At the r2SCAN meta-GGA level, N4Sc3Ti (Pm-3m, cubic) (spin-orbit: if heavy) shows a phonon-limited resistivity at 300 K along the most conductive direction (r2SCAN, with any spin-orbit correction) of 28.30 μΩ-cm, a resistivity anisotropy ρ_max/ρ_min (r2SCAN, with any spin-orbit correction) of 1.00, a phonon-limited electrical resistivity at 77 K from the Ziman formula of 2.24 μΩ-cm, a (1/ρ)(dρ/dT) of the phonon-limited resistivity at 300 K in r2SCAN with any SOC correction of 0.436 % per K, a r2SCAN Drude scattering time τ of electrons at 300 K, including any SOC correction of 8.8 fs and a Drude plasma frequency from r2SCAN, SOC-corrected where applicable of 4.43 eV.